According to r2SCAN+rVV10, monoclinic ordered WSe1.5S0.5 (space group Cm, no. 8) (ε_biax = +1.6% in the (001) plane) has a volume of 20.6 Å³ per atom. At the rev-vdW-DF2 level, Mo2SeTe3 (space group P-6m2) shows a hole mass (harmonic mean over directions) of 1.483 m_e. According to MACE-MPA-0 (machine-learned potential), hexagonal CaCdAsBr (space group P-6m2, no. 187) has a formation energy of -0.97 eV per atom. At the DFT (r2SCAN) level, monoclinic CdAlS2Cl (space group P2/m, no. 10) (constrained to the CdScS2Cl lattice) shows a computed smallest direct gap of 2.023 eV. At the MS2 level, rhombohedral antimony (uniaxial strain ∥ [11-20]: +0.5%) shows an energy relative to the unstrained cell of 0.137 meV/atom and a uniaxial stress, positive in tension of 0.276 GPa. At the DFT (r2SCAN) level, cubic NaLaHfZrO6 (space group F-43m, no. 216) shows a formation energy of -3.45 eV per atom. According to DFT (PBEsol), Sr4MgCr3O10 (space group I-4m2) has a density of states within about 0.4 eV of the Fermi level of 0.330 states/eV per atom and a spin polarisation near the Fermi level of 93.29 %. At the DFT (PBEsol) level, monoclinic CuZr (space group Cm, no. 8) (ε_biax = -3% in the (010) plane) shows a longest distance from Zr to its first shell of neighbours of 3.190 Å and a strain normal to the (010) plane of 3.032 %.